Crystal  Space group  System  lab value  Method  Remark  Valence band maximum below the vacuum level [eV]
Br3 K2 Tl1 (010)  #71  16.3 Å thin film  -  TASK  -  5.91
Mo1 S4 Ti1  #8  free-standing 2D crystal, 1-layer-thick film  -  BEEF-vdW  -  6.53
SnGeBi4Se8  Cm  sheet, 1 layer  -  HSEsol  doubtful  6.04
monoclinic scandium oxyfluoride (010)  -  7.7 Å thin film  -  DFT (LDA)  -  4.21
Ag1 Ca1 S3 Y1 (100)  #11  21.9 Å thin film  -  HISS  -  6.38
Al1 Ga1 N5 Sc3 (010)  #44  6.6 Å thin film  -  DFT-r2SCAN  -  4.17
MoTe2  P-6m2  sheet, 2 layers  MoTe2 (P63/mmc): ionisation energy 4.9 eV ((0001) face, photoemission)  HSE12  -  5.26
Br1 I2 Na3 (010)  #71  9.4 Å thin film  -  TASK  -  6.13